Computed values

| formula | symmetry | case | functional | remark | result |
|---|---|---|---|---|---|
| Ge | - | Al interstitial ($\mathrm{Al_{i}}$), 1E20 defects/cc, defect charge +1, free-carrier scattering off | PBEsol (partly with r²SCAN force constants) + T-matrix and Boltzmann transport | the same calculation in r2SCAN missed its lab check on dopants that give free carriers; from a small supercell, whose images affect the defect strongly; the host's gap nearly or wholly closes in this functional | lattice thermal conductivity κ$_{L}$ at 300 K with the defect modeled as a massless force-constant perturbation 36.8 W/mK |
| monoclinic HfO$_{2}$ | - | substitutional C impurity at the O site ($\mathrm{C_{O}}$), on O bonded to 3 Hf at 2.08 Å on average, magnetization 1 μB per cell at charge +1 and 0 μB per cell at charge 0, not the lowest-energy form at charge 0 | HISS | it has rearranged away from the named sites; one charge is never the lowest (negative U); the carrier changes its orbital on the way; such barriers missed their lab check, and real ones can be far lower | height of the crossing point above the initial-state minimum in the configuration coordinate diagram, electron capture at q = +1 0.49 eV; E$_{b}$ (Marcus), electron capture, q = +1 0.13 eV |
| a-InGaZnO$_{4}$ (low density, 4.75 g/cc) | - | O atom (bonded to 2 In and 1 Ga; 3.94 Å from the defect) at an O vacancy (charge +2; the missing O was bonded to 2 In and 1 Ga; nearest metals Ga at 1.7 Å, In at 2.5 Å, In at 2.7 Å, Zn at 3.1 Å and In at 3.4 Å) | HSE06 on r²SCAN geometries | such values missed their lab check; a learned potential made the glass | C_Q (e²qQ/h) of ¹⁷O 4.58 MHz |
| gas-phase dissociative ionization e⁻ + c-C4H2F6 → C4HF6 (SMILES FC1(F)[CH]C(F)(F)C1(F)F) + H⁺ + 2 e⁻ | - | parent molecule: 1,1,2,2,3,3-hexafluorocyclobutane | PBE0-D3(BJ)//ωB97X-D3(BJ) | - | thermodynamic energy threshold E$_{thr}$ at 0 K 17.89 eV |
| dissociation of RuH$_{2}$(PF$_{3}$)$_{4}$ into RuH(PF$_{3}$)$_{4}$ and H in the gas phase | - | - | PBE0-D3(BJ)//ωB97X-D3(BJ) | not checked against measurements | 0 K bond dissociation energy 3.06 eV |
| RuAl(110) / TaN(0001) (WC type, Ta-terminated) coincidence interface containing interstitial C | - | 1 solute per 1.51 nm², 6:10 surface unit cell match, twist angle 24.7°, TaN strain 1.6% and -0.5% | r²SCAN | not checked against measurements; an idealized interface, with no sites tried inside the TaN; a lower, rearranged form isn't counted; the host has moments that may be an artifact; the conductor would break within itself first | ΔE$_{FS}$ of an interstitial solute, bulk RuAl site to TaN fracture surface (negative if bound) -1.75 eV |
| the gas-phase reaction Pt(C5Me5)Me3 → Pt(C5Me5)Me2 + Me | - | - | r²SCAN-D4//PBE0-D3(BJ) | not checked against measurements | bond dissociation enthalpy, ΔH_298 197.9 kJ mol⁻¹ |
| amorphous Ta$_{2}$O$_{5}$ with 4.7×10¹⁴ OH/cm² | - | reaction O-H* + Hf(NMe2)4 → O-Hf(NMe2)3* + HNMe2 (Hf(NMe2)4 = tetrakis(dimethylamido)hafnium) at a full inhibitor layer of aniline (bound by aniline + OH* → C6H6N* + H2O; 3.9 per nm²), less one molecule per cell,, 1.27 nm² supercell, gas pressure 10 Pa | transition-state theory on rev-vdW-DF2//r²SCAN+rVV10 | not checked against measurements; from a constrained structure, not a true saddle; one patch of a glass that a learned potential made; the slab has a lower form; the top may be a constrained point on the way into the layer; with estimated vibrations | common logarithm of the net per-site reaction rate in s⁻¹ at 150 °C, competition from other reactions ignored -3.6; common logarithm of the net per-site reaction rate in s⁻¹ at 250 °C, competition from other reactions ignored -4.2; common logarithm of the net per-site reaction rate in s⁻¹ at 350 °C, competition from other reactions ignored -4.6 |
| β-Si$_{3}$N$_{4}$(0001) surface terminated with 6.0 NH$_{2}$ and 6.0 NH per nm² | - | band of the rock of NH2 bonded to Si (4 modes per cell) at the reacting site before the step N-H* + SiMe3(NMe2) → N-SiMe2(NMe2)* + CH4, in-plane cell area of 1.5 nm² | r²SCAN+rVV10 | such values missed their lab check in r2SCAN+rVV10 | intensity-weighted ⟨ν̃_harm⟩ 872 cm-1; harmonic frequency ω of the deuterated analog (D for H) 687 cm-1 |
| amorphous Ga2O3 | - | Ga atom (bonded to 5 O; 3.21 Å from the defect) at an O vacancy (charge +2; the missing O was bonded to 3 Ga; nearest metals Ga at 1.8 Å, Ga at 2.2 Å, Ga at 2.4 Å, Ga at 2.4 Å and Ga at 3.2 Å) | HSE06 on r²SCAN geometries | such values missed their lab check; a learned potential made the glass; includes a lasting rearrangement of the glass | ⁷¹Ga C_Q 17.7 MHz |
| Si$_{0.5}$Ge$_{0.5}$(100)-2×1 with one H saturating the dangling bond of each dimer atom | - | etch step (*Ge)(*Si)Si(OH)2 + H2O(g) → (*Ge)Si(OH)3 + *SiH (H2O breaking the Si-Si back bond; once the site has reacted with 1 H2O), at the Si that starts bonded to O at 1.64, O at 1.65, Si at 2.36 and Ge at 2.41 Å, whose 2.36 Å bond breaks, 1.22 nm² cell | HSE06-D3(BJ)//r²SCAN+rVV10 with a CCSD(T) cluster correction | r2SCAN+rVV10 missed its lab check on barriers; one random arrangement of the alloy | forward barrier from the adsorbed state 1.41 eV; relative TS energy (separated reactants = 0) 0.99 eV; activation energy of the reverse reaction 1.93 eV |
| the gas-phase dissociative ionization e⁻ + Cu(OEt) → Cu⁺ + OEt + 2 e⁻ | - | - | CCSD(T)//ωB97X-D3(BJ) | not checked against measurements; a structure keeps a stray imaginary mode | thermodynamic energy threshold E$_{thr}$ at 0 K 10.47 eV |
| monoclinic P21/c Hf$_{0.5}$Zr$_{0.5}$O$_{2}$ with 3.12% cation-site Mg doping and 1.56% of O sites vacant for charge compensation | - | Zr$_{16}$Hf$_{15}$MgO$_{63}$ SQS supercell, one configuration, matched to the polar phase's (001) plane at +3% biaxial strain, own lowest-energy orientation | LDA | not checked against measurements | ε$_{r}$^S (static, mean) 18.5; ε$_{r}$,⊥ (static, clamped), long axis and twofold axis in the film's plane 20.4; average ion-clamped dielectric constant ε$_{∞}$ 5.04; minimum principal value of the static relative permittivity tensor at fixed strain 15.8; intermediate principal value of the clamped static dielectric tensor 19.3; largest eigenvalue of the static dielectric tensor at fixed strain 20.5 |
| hexagonal wurtzite Al$_{0.75}$Sc$_{0.25}$N(0001) slab between the Ta-terminated (111) surfaces of two TaC electrodes shorted together | - | t$_{FE}$ = 8 cation layers, ordered alloy (minority-cation zigzag chains), B1-TaC strained to match the FE, single domain, abrupt electrode/FE interfaces | LDA on r²SCAN+rVV10 geometries | the same calculation in HSE06 missed its lab check | n-type SBH (polarization away from the interface) 1.34 eV; electron barrier Φ$_{e}$ at the interface with positive bound polarization charge 0.52 eV; hole Schottky barrier height with polarization pointing away from the interface 2.06 eV; hole Schottky barrier height with polarization pointing toward the interface 2.87 eV |
| bare W(110) | - | Cl atom (bonded to Hf) of intact adsorbed HfCl4, coverage 0.88 per nm² | r²SCAN ΔSCF on r²SCAN+rVV10 geometries | not checked against measurements; a charge-transfer final state, so the main line may lie higher | ΔBE(Cl 2p3/2) vs. Cl bonded to Hf in HfCl$_{4}$(g) (adsorbate-free surface work function Φ added) -2.98 eV; final-state term of ΔBE(Cl 2p3/2) vs. Cl bonded to Hf in gas-phase HfCl$_{4}$, after adding the work function Φ of the adsorbate-free surface -2.02 eV |
| a-In-Ga-O (cation ratio In:Ga = 1:2) | - | O atom (bonded to 2 In and 2 Ga; 2.99 Å from the defect) at interstitial H (charge -1; as a hydroxyl; nearest metals In at 2.6 Å, In at 2.7 Å, Ga at 2.9 Å, Ga at 3.0 Å and Ga at 3.2 Å) | HSE06 on r²SCAN geometries | such values missed their lab check; a learned potential made the glass; metals trap two of the electrons, and in HSE06 such forms are almost never as stable as charge +1; includes a lasting rearrangement of the glass | C_Q (e²qQ/h) of ¹⁷O -1.12 MHz |
| clean RuAl(110) surface | - | F atom (bonded to 2 Al and Ru of the surface) of reacted WF6 (split into F4W (on Al and Ru) and 2 × F (on Al and Ru)), θ = 1.00 nm⁻² | r²SCAN on r²SCAN+rVV10 geometries | other products may be lower | ground-state Bader charge of F -0.89 e; F Bader charge (core-hole state, incl. hole charge) -0.14 e; Bader electrons gained by the adsorbate upon core-hole creation (overestimates the charge transfer) 0.32 |
| wurtzite ZnO | P63mc | interstitial N, net spin 0 μB at charge +3 and 1 μB at charge +2 | DD-r²SCAN + one-dimensional multiphonon theory with HSE06 coupling | the same atoms are lower as another defect; one charge is never the lowest (negative U); from an extrapolated curve; other routes probably dominate; such values missed their lab check badly, and real capture can be far faster | electron-capture cross section of the +3 charge state at 300 K, direct multiphonon process 9.1e-18 cm² |
| gaseous MoCl(CO)3⁻ | - | singlet, anion of: tricarbonylchloromolybdenum | ωB97X-D3(BJ) | - | ZPE correction 0.719 eV; minimum harmonic frequency ω$_{min}$ 66 cm-1; harmonic wavenumber of the highest-frequency mode 2023 cm-1 |
| La$_{2}$Si$_{2}$O$_{7}$ in non-crystalline form | - | reaction La-O + H2O → La-OH + H-O of one molecule with one La-O bond, for one 2.75 Å bond chosen for a low-energy transition state, attacked La bonded to 8 O, leaving O bonded to 1 Si and 2 La at 92° and 98° to that bond | rev-vdW-DF2 on r²SCAN+rVV10 geometries | not checked against measurements; a learned potential made the glass; other bonds change too; the search is unsure in glasses with a metal | energy of the molecular precursor state relative to the gas-phase molecule plus the empty glass -0.73 eV |
| gas-phase dissociation CH2CHO → CH2=C=O + H | - | parent molecule: vinoxy radical | CCSD(T)//ωB97X-D3(BJ) | not checked against measurements | 0 K bond dissociation energy 1.52 eV |
| 4H-SiC | P63mc | vacancy of Si, on the quasi-cubic site of Si, net spin 3 μB at charge -1 and 2 μB at charge -2, in a metastable form at charge -1 | HISS | this method missed its lab check | (-1/-2) charge transition level above the VBM 2.74 eV; (-1/-2) charge transition level below the CBM 0.94 eV |
| first transition state in the aqueous cleavage of the Si-C bond of SiF3-CH3 (a cluster model of a low-k organosilicate) by HF | - | 6 further explicit waters, etchant at 1 mol/L, associative path; at this point: Si-F forms and H transfer | B3LYP-D4/C-PCM | - | distance between the central Si and the leaving C 1.824 angstrom; magnitude of the imaginary vibrational frequency 59 cm-1; silicon–fluorine separation along the forming bond 2.584 angstrom; forming bond–leaving group bond angle 83 ° |
| a-In-Zn-O (cation ratio In:Zn = 1:3) | - | O atom (bonded to 1 In and 3 Zn; 3.30 Å from the defect) at interstitial H (charge -1; as a hydroxyl; nearest metals Zn at 2.4 Å, Zn at 2.4 Å, In at 2.5 Å, In at 2.6 Å and Zn at 3.4 Å) | LAK on r²SCAN geometries | such values missed their lab check; a learned potential made the glass; it may ionize in a larger cell; metals trap two of the electrons, and in HSE06 such forms are almost never as stable as charge +1; the sign means little, as η is near 1 | C_Q (e²qQ/h) of ¹⁷O 1.50 MHz |
| W$_{2}$N | I4$_{1}$/amd | - | r²SCAN | - | unit-cell parameter a 4.288 angstrom; c lattice constant 7.860 angstrom |
| a shorted capacitor of tetragonal (P4mm) KNbO3 (001) between VN(001) electrodes | - | 17 cation planes thick, ending in KO, rock-salt VN strained to fit the film, abrupt single-domain model, polarity named as it started, planes counted from the interface that the polarization points away from | r²SCAN+rVV10 | not checked against measurements; the film lost most of its polarization as it relaxed | LDOS at E$_{F}$ (cation plane 1) 0.034 per eV per cation; LDOS at E$_{F}$ (cation plane 2) 0.35 per eV per cation; LDOS at E$_{F}$ (cation plane 3) 0.0048 per eV per cation; LDOS at E$_{F}$ (cation plane 4) 0.52 per eV per cation; LDOS at E$_{F}$ (cation plane 5) 0.0069 per eV per cation; LDOS at E$_{F}$ (cation plane 6) 0.57 per eV per cation |
| the gas-phase dissociative electron attachment e⁻ + AuI → Au + I⁻ | - | - | PBE0-D3(BJ)//ωB97X-D3(BJ) | not checked against measurements | thermodynamic energy threshold E$_{thr}$ at 0 K -0.63 eV |
| Cl/Si(100) at a coverage of 8.5 nm⁻² (substrate initially bare with p(2×2) buckled dimers) | - | recoil ejection of SiCl3 from the surface, single 3.378 eV recoil event, entire SiCl$_{3}$ fragment knocked perpendicularly away from the surface, initially held by 1 Si–Si bond with its Si atom 1.35 Å lower than the highest atom, lateral cell area 1.18 nm², 0 K | r²SCAN molecular dynamics | may be off, as the trajectory didn't conserve energy well | maximum atomic displacement in the slab as the SiCl$_{3}$ clears the surface 0.58 angstrom |
| ionizing electron–NbCl$_{4}$(NCO) collision in the gas phase that yields the NbCl$_{4}$ cation, a neutral NCO fragment and 2 free electrons | - | - | PBE0-D3(BJ)//ωB97X-D3(BJ) | not checked against measurements | thermodynamic energy threshold E$_{thr}$ at 0 K 10.95 eV |
| a single Ag adatom on bare cubic TaN(100), distorted | - | unreacted with the surface | RPBE | the same calculation in r2SCAN+rVV10 missed its lab check; a soft, vacancy-free slab, unlike the real crystal | adatom adsorption energy vs. free atom, sign chosen so that positive means bound 1.32 eV |
| gas-phase dissociative ionization e⁻ + InMeCl2 → InCl2 + CH3⁺ + 2 e⁻ | - | - | PBE0-D3(BJ)//ωB97X-D3(BJ) | not checked against measurements | thermodynamic energy threshold E$_{thr}$ at 0 K 12.56 eV |
| gaseous PF3⁺ | - | doublet, cation of: phosphorus trifluoride | ωB97X-D3(BJ) | - | mode 1 harmonic frequency (6 modes sorted low to high) 338 cm-1; mode 2 harmonic frequency (6 modes sorted low to high) 340 cm-1; mode 3 harmonic frequency (6 modes sorted low to high) 461 cm-1; mode 4 harmonic frequency (6 modes sorted low to high) 947 cm-1; mode 5 harmonic frequency (6 modes sorted low to high) 1105 cm-1; mode 6 harmonic frequency (6 modes sorted low to high) 1105 cm-1 |